Simulation summary

At the r2SCAN with semicore states level, an In atom (bonded to 5 O at 2.05 to 2.39 Å) in amorphous InGaZnO4 (cooled at 270 K/ps) (defect-free, quenched sample 5) (remark: such values missed their lab check, which had only other elements; a learned potential made the glass) shows a ¹¹⁵In quadrupole coupling C_Q (eQV_zz/h) of 387 MHz.